First-principles data

rev-vdW-DF2 run on CH2OH adsorbed on the Ru(10-11) surface finished: q_Bader(ads) = -0.26 e, work function shift on adsorption at 1 adsorbate per 0.93 nm² = -0.51 eV, highest harmonic vibrational frequency of the adsorbate = 3488 1/cm
r²SCAN+rVV10 run on MeOH adsorbed on bare α-quartz SiO2(0001), closed by siloxane bridges, molecularly adsorbed at 0.70 per nm² finished: total Bader charge summed over the adsorbate atoms, net of nuclear charge = -0.01 e, adsorption-induced change in vacuum level, ΔE_vac = 0.21 eV
rev-vdW-DF2 run on SiBr3 adsorbed on Mo(321) (remark: some starts fell apart, so it may be short-lived) finished: q_Bader(ads) = -0.73 e, work function shift on adsorption at 1 adsorbate per 1.11 nm² = -0.40 eV, highest harmonic vibrational frequency of the adsorbate = 260 1/cm
rev-vdW-DF2 run on O adatom on Rh(111) precovered with 4.0 Cl atoms per nm², in-plane cell area 1.01 nm² finished: q_Bader(ads) = -0.73 e, work-function difference between the surface with and without the adsorbate = 0.25 eV, highest harmonic vibrational frequency of the adsorbate = 499 1/cm